[DFT-r2SCAN] Nb₅Sr₃O₁₅(1 0 0) surface (space group P4/mbm, #127): surface energy per unit area = 0.97 J/m^2
[DFT-r2SCAN] Hf₅O₂(3 1 0) surface (space group C2/c, #15): surface energy per unit area = 2.11 J/m^2